Calculated properties

Crystal & Space group & System & Theory & Remark & m$_h$* in the heaviest direction (HSE06) [mₑ] \\
\hline
Ag2Al4AsPS4 & Pmc21 & carriers: holes & HSE & or more & 50 \\